When a Hg_Ge center in argutite (germania) (charge -1, spin 1/2, about D2h symmetry, nucleus: Hg with 6 O at 2.09 to 2.15 Å, part of the defect and with the most spin) is calculated with DD-PBE0 on HSE06 geometries (remark: the isotropic part lacks core polarization), the Fermi contact hyperfine coupling of ¹⁹⁹Hg is -1484 MHz and the anisotropic ¹⁹⁹Hg hyperfine constant b (A∥ = a + 2b) is -186 MHz.
We ran HSE06 on a Hg_Si center in 4H-silicon carbide (4H polytype, charge -1, spin 1/2, on the hexagonal site of Si, about C1 symmetry, nucleus: Hg with 4 C at 2.15 to 2.22 Å, part of the defect, 2.22 Å from the atom with the most spin) (remark: the isotropic part lacks core polarization) and found that its Fermi contact hyperfine coupling of ¹⁹⁹Hg is -884 MHz and its anisotropic ¹⁹⁹Hg hyperfine constant b (A∥ = a + 2b) is 180 MHz.